Calculated properties

* InGaAlSb3 in P3m1: r2SCAN calculated Eg^dir 0.167 eV
* Al2B2N3P in P-6m2: r2SCAN+D3(BJ) formation energy -0.48 eV per atom
* TiHfSn2O6 in Amm2, +1.2% uniaxial strain parallel to [001]: PET-MAD-S 1.6 (machine-learned potential) volume per atom 13.7 Å3/atom
* SrLi4Se2Br2 in P4/mmm: PBEsol volume per atom 24.9 Å3/atom